Compound & Space group & Case & Theory & Result \\
\hline
Ba2CoCuN & P4/mmm & on the lattice of Ba2CoAuN & PBEsol+DMFT & max. long-lived d moment (PM state) 1.150 μB; maximum short-time (τ = 0) d-shell moment 1.828 μB; quasiparticle mass renormalisation 2.998 \\
RhSn2 & Cmce & +2% uniaxial strain along [100] & PBEsol+DMFT & max. long-lived d moment (PM state) 0.031 μB; maximum short-time (τ = 0) d-shell moment 1.130 μB; quasiparticle mass renormalisation 1.038 \\
V$_2$WSi$_6$ & C222 & -2% uniaxial strain along [001] & PBEsol+DMFT & max. long-lived d moment (PM state) 0.214 μB; maximum short-time (τ = 0) d-shell moment 1.824 μB; quasiparticle mass renormalisation 1.182 \\
TaNb$_2$Mo$_3$ & P2/m & -1.5% biaxial strain in the (001) plane & PBEsol+DMFT & max. long-lived d moment (PM state) 0.057 μB; maximum short-time (τ = 0) d-shell moment 1.760 μB; quasiparticle mass renormalisation 1.077 \\
Ir$_7$Ni$_2$ & P$\bar{3}$1m & - & PBEsol+DMFT & max. long-lived d moment (PM state) 0.146 μB; maximum short-time (τ = 0) d-shell moment 1.070 μB; quasiparticle mass renormalisation 1.157 \\
Sc3CoIn & P63/mmc & - & PBEsol+DMFT & max. long-lived d moment (PM state) 0.086 μB; maximum short-time (τ = 0) d-shell moment 1.368 μB; quasiparticle mass renormalisation 1.025 \\
AgLiMnAsTe$_4$ & I$\bar{4}$ & - & PBEsol+DMFT & max. long-lived d moment (PM state) 4.719 μB; maximum short-time (τ = 0) d-shell moment 4.752 μB \\
YFeC$_2$ & Cc & - & PBEsol+DMFT & max. long-lived d moment (PM state) 0.516 μB; maximum short-time (τ = 0) d-shell moment 1.803 μB; quasiparticle mass renormalisation 1.628 \\